First-principles data

Within a collision-limit estimate on CCSD(T)//PBE0-D3(BJ), the gas-phase reaction Ir(allyl)(CO)3 → Ir(CO)3 + allyl (remark: not checked against measurements; the program warned about an electronic state) is found to have a log10 of the upper limit to the high-pressure-limit rate constant (s⁻¹) at 200 °C of -10.4, a log10 of the upper limit to the high-pressure-limit rate constant (s⁻¹) at 300 °C of -5.1 and a log10 of the upper limit to the high-pressure-limit rate constant (s⁻¹) at 400 °C of -1.3.

the gas-phase reaction CH3F → CH3 + F was studied in a collision-limit estimate on PBE0-D3(BJ) (remark: not checked against measurements), where its log10 of the upper limit to the high-pressure-limit rate constant (s⁻¹) at 200 °C equals -32.7, its log10 of the upper limit to the high-pressure-limit rate constant (s⁻¹) at 300 °C equals -24.0 and its log10 of the upper limit to the high-pressure-limit rate constant (s⁻¹) at 400 °C equals -17.8.

Within a collision-limit estimate on PBE0-D3(BJ), the gas-phase reaction LiCl → Li + Cl (remark: not checked against measurements) is found to have a log10 of the upper limit to the high-pressure-limit rate constant (s⁻¹) at 200 °C of -34.8, a log10 of the upper limit to the high-pressure-limit rate constant (s⁻¹) at 300 °C of -26.1 and a log10 of the upper limit to the high-pressure-limit rate constant (s⁻¹) at 400 °C of -20.0.

the gas-phase reaction GeHF3 → GeHF2 + F was studied in a collision-limit estimate on PBE0-D3(BJ) (remark: not checked against measurements), where its log10 of the upper limit to the high-pressure-limit rate constant (s⁻¹) at 200 °C equals -39.1, its log10 of the upper limit to the high-pressure-limit rate constant (s⁻¹) at 300 °C equals -29.2 and its log10 of the upper limit to the high-pressure-limit rate constant (s⁻¹) at 400 °C equals -22.2.

Within a collision-limit estimate on ωB97M-V//PBE0-D3(BJ), the gas-phase reaction NbCl4(OtBu) → NbCl4 + OtBu (remark: not checked against measurements) is found to have a log10 of the upper limit to the high-pressure-limit rate constant (s⁻¹) at 200 °C of -16.1, a log10 of the upper limit to the high-pressure-limit rate constant (s⁻¹) at 300 °C of -9.9 and a log10 of the upper limit to the high-pressure-limit rate constant (s⁻¹) at 400 °C of -5.6.

the gas-phase reaction GaI → Ga + I was studied in a collision-limit estimate on PBE0-D3(BJ) (remark: not checked against measurements; spin-orbit coupling is treated only roughly), where its log10 of the upper limit to the high-pressure-limit rate constant (s⁻¹) at 200 °C equals -22.2, its log10 of the upper limit to the high-pressure-limit rate constant (s⁻¹) at 300 °C equals -15.8 and its log10 of the upper limit to the high-pressure-limit rate constant (s⁻¹) at 400 °C equals -11.3.

Within a collision-limit estimate on ωB97M-V//PBE0-D3(BJ), the gas-phase reaction ScEtCl2 → ScCl2 + Et (remark: not checked against measurements) is found to have a log10 of the upper limit to the high-pressure-limit rate constant (s⁻¹) at 200 °C of -11.1, a log10 of the upper limit to the high-pressure-limit rate constant (s⁻¹) at 300 °C of -5.8 and a log10 of the upper limit to the high-pressure-limit rate constant (s⁻¹) at 400 °C of -2.1.

Within a collision-limit estimate on PBE0-D3(BJ), the gas-phase reaction InH2(NiPr2) → InH2 + NiPr2 (remark: not checked against measurements) is found to have a log10 of the upper limit to the high-pressure-limit rate constant (s⁻¹) at 200 °C of -8.4, a log10 of the upper limit to the high-pressure-limit rate constant (s⁻¹) at 300 °C of -3.6 and a log10 of the upper limit to the high-pressure-limit rate constant (s⁻¹) at 400 °C of -0.3.

the gas-phase reaction ScI → Sc + I was studied in a collision-limit estimate on r2SCAN-D4//PBE0-D3(BJ) (remark: not checked against measurements; a ground state's spin is unsure), where its log10 of the upper limit to the high-pressure-limit rate constant (s⁻¹) at 200 °C equals -21.3, its log10 of the upper limit to the high-pressure-limit rate constant (s⁻¹) at 300 °C equals -14.9 and its log10 of the upper limit to the high-pressure-limit rate constant (s⁻¹) at 400 °C equals -10.5.

Within a collision-limit estimate on PBE0-D3(BJ), the gas-phase reaction AlCl2(OtBu) → AlCl(OtBu) + Cl (remark: not checked against measurements) is found to have a log10 of the upper limit to the high-pressure-limit rate constant (s⁻¹) at 200 °C of -35.5, a log10 of the upper limit to the high-pressure-limit rate constant (s⁻¹) at 300 °C of -26.3 and a log10 of the upper limit to the high-pressure-limit rate constant (s⁻¹) at 400 °C of -19.9.

the gas-phase reaction HfCp2H2 → HfCp2H + H was studied in a collision-limit estimate on ωB97M-V//PBE0-D3(BJ) (remark: not checked against measurements), where its log10 of the upper limit to the high-pressure-limit rate constant (s⁻¹) at 200 °C equals -17.6, its log10 of the upper limit to the high-pressure-limit rate constant (s⁻¹) at 300 °C equals -11.6 and its log10 of the upper limit to the high-pressure-limit rate constant (s⁻¹) at 400 °C equals -7.4.

the gas-phase reaction BMe2(NEtMe) → BMe(NEtMe) + Me was studied in a collision-limit estimate on ωB97M(2)//PBE0-D3(BJ) (remark: not checked against measurements), where its log10 of the upper limit to the high-pressure-limit rate constant (s⁻¹) at 200 °C equals -28.6, its log10 of the upper limit to the high-pressure-limit rate constant (s⁻¹) at 300 °C equals -20.3 and its log10 of the upper limit to the high-pressure-limit rate constant (s⁻¹) at 400 °C equals -14.5.

the gas-phase reaction RhI2 → RhI + I was studied in a collision-limit estimate on ωB97M-V//PBE0-D3(BJ) (remark: not checked against measurements; a ground state's spin is unsure; spin-orbit coupling is treated only roughly), where its log10 of the upper limit to the high-pressure-limit rate constant (s⁻¹) at 200 °C equals -1.9, its log10 of the upper limit to the high-pressure-limit rate constant (s⁻¹) at 300 °C equals 1.2 and its log10 of the upper limit to the high-pressure-limit rate constant (s⁻¹) at 400 °C equals 3.5.

the gas-phase reaction [AlFCl2]2 → 2 AlFCl2 was studied in a collision-limit estimate on CCSD(T)//PBE0-D3(BJ) (remark: not checked against measurements), where its log10 of the upper limit to the high-pressure-limit rate constant (s⁻¹) at 200 °C equals -1.4, its log10 of the upper limit to the high-pressure-limit rate constant (s⁻¹) at 300 °C equals 2.3 and its log10 of the upper limit to the high-pressure-limit rate constant (s⁻¹) at 400 °C equals 4.9.

Within a collision-limit estimate on r2SCAN-D4//PBE0-D3(BJ), the gas-phase reaction CrO2H2 → CrO2H + H (remark: not checked against measurements) is found to have a log10 of the upper limit to the high-pressure-limit rate constant (s⁻¹) at 200 °C of -8.5, a log10 of the upper limit to the high-pressure-limit rate constant (s⁻¹) at 300 °C of -4.0 and a log10 of the upper limit to the high-pressure-limit rate constant (s⁻¹) at 400 °C of -0.9.

the gas-phase reaction Ir(Me-amd)(chd) → Ir(chd) + Me-amd (Me-amd: N,N'-dimethylacetamidinato, chd: 1,3-cyclohexadiene) was studied in a collision-limit estimate on CCSD(T)//PBE0-D3(BJ) (remark: not checked against measurements; the program warned about an electronic state), where its log10 of the upper limit to the high-pressure-limit rate constant (s⁻¹) at 200 °C equals -34.4, its log10 of the upper limit to the high-pressure-limit rate constant (s⁻¹) at 300 °C equals -24.7 and its log10 of the upper limit to the high-pressure-limit rate constant (s⁻¹) at 400 °C equals -18.0.

Within a collision-limit estimate on CCSD(T)//PBE0-D3(BJ), the gas-phase reaction Ga(acac) → Ga + acac (acac: acetylacetonato) (remark: not checked against measurements) is found to have a log10 of the upper limit to the high-pressure-limit rate constant (s⁻¹) at 200 °C of -28.3, a log10 of the upper limit to the high-pressure-limit rate constant (s⁻¹) at 300 °C of -20.4 and a log10 of the upper limit to the high-pressure-limit rate constant (s⁻¹) at 400 °C of -14.8.

Within a collision-limit estimate on CCSD(T)//PBE0-D3(BJ), the gas-phase reaction SiCl3(NiPr2) → SiCl3 + NiPr2 (remark: not checked against measurements) is found to have a log10 of the upper limit to the high-pressure-limit rate constant (s⁻¹) at 200 °C of -24.1, a log10 of the upper limit to the high-pressure-limit rate constant (s⁻¹) at 300 °C of -16.3 and a log10 of the upper limit to the high-pressure-limit rate constant (s⁻¹) at 400 °C of -10.9.

the gas-phase reaction AlHCl2 → AlHCl + Cl was studied in a collision-limit estimate on ωB97M-V//PBE0-D3(BJ) (remark: not checked against measurements), where its log10 of the upper limit to the high-pressure-limit rate constant (s⁻¹) at 200 °C equals -38.2, its log10 of the upper limit to the high-pressure-limit rate constant (s⁻¹) at 300 °C equals -28.6 and its log10 of the upper limit to the high-pressure-limit rate constant (s⁻¹) at 400 °C equals -21.9.

Within a collision-limit estimate on ωB97M-V//PBE0-D3(BJ), the gas-phase reaction Sn(NMe2)(OH)3 → Sn(NMe2)(OH)2 + OH (remark: not checked against measurements; unsure, as CCSD(T) disagrees) is found to have a log10 of the upper limit to the high-pressure-limit rate constant (s⁻¹) at 200 °C of -21.5, a log10 of the upper limit to the high-pressure-limit rate constant (s⁻¹) at 300 °C of -14.6 and a log10 of the upper limit to the high-pressure-limit rate constant (s⁻¹) at 400 °C of -9.7.

the gas-phase reaction GeH4 → GeH3 + H was studied in a collision-limit estimate on r2SCAN-D4//PBE0-D3(BJ) (remark: not checked against measurements), where its log10 of the upper limit to the high-pressure-limit rate constant (s⁻¹) at 200 °C equals -20.6, its log10 of the upper limit to the high-pressure-limit rate constant (s⁻¹) at 300 °C equals -14.0 and its log10 of the upper limit to the high-pressure-limit rate constant (s⁻¹) at 400 °C equals -9.3.

the gas-phase reaction W(CO)5(py) → W(CO)4(py) + CO (py: pyridine) was studied in a collision-limit estimate on ωB97M-V//PBE0-D3(BJ) (remark: not checked against measurements), where its log10 of the upper limit to the high-pressure-limit rate constant (s⁻¹) at 200 °C equals 0.2, its log10 of the upper limit to the high-pressure-limit rate constant (s⁻¹) at 300 °C equals 3.4 and its log10 of the upper limit to the high-pressure-limit rate constant (s⁻¹) at 400 °C equals 5.6.

Within a collision-limit estimate on r2SCAN-D4//PBE0-D3(BJ), the gas-phase reaction PMe2(nPr) → PMe2 + nPr (remark: not checked against measurements) is found to have a log10 of the upper limit to the high-pressure-limit rate constant (s⁻¹) at 200 °C of -9.8, a log10 of the upper limit to the high-pressure-limit rate constant (s⁻¹) at 300 °C of -4.6 and a log10 of the upper limit to the high-pressure-limit rate constant (s⁻¹) at 400 °C of -1.0.

Within a collision-limit estimate on ωB97M-V//PBE0-D3(BJ), the gas-phase reaction Zn(NMe2)2 → Zn(NMe2) + NMe2 (remark: not checked against measurements) is found to have a log10 of the upper limit to the high-pressure-limit rate constant (s⁻¹) at 200 °C of -11.9, a log10 of the upper limit to the high-pressure-limit rate constant (s⁻¹) at 300 °C of -6.2 and a log10 of the upper limit to the high-pressure-limit rate constant (s⁻¹) at 400 °C of -2.3.